Computed values

DFT (r2SCAN) run on ErBi2O4Br(102) surface [P4/mmm, no. 123], terminated by O over O and Bi, from the bulk band edges (remark: 4f levels left out) finished: VBM depth below vacuum = 6.0 eV
r2SCAN with HSE06 band edges run on MgCrO4 [Cmcm, no. 63], H interstitial (H_i) finished: (+1/0) defect level above the top of the valence band = 2.40 eV, (+1/0) defect level below the bottom of the conduction band = 1.39 eV
hybrid DFT (HSE06) run on orthorhombic PbZrO3(010) surface, terminated by 2 O over O, from the bulk band edges finished: electron affinity = 2.0 eV
r2SCAN+rVV10 run on Ni2SbTe2 [P63/mmc, no. 194], neutral Te vacancy (V_Te), at the Te-rich extreme finished: defect formation energy = 1.8 eV